monoclinic HfO2 (P21/c), N on O's site next to interstitial F by PBE0 (remark: N_O–F_i(+3) can rearrange into a lower defect; the host may rearrange around N_O–F_i(+3); N_O–F_i can rearrange into a lower defect; F_i can rearrange into a lower defect) → complex binding energy ((N_O-F_i)³⁺ from N_O⁴⁺ + F_i⁻, isolated defects minus complex) 2.34 eV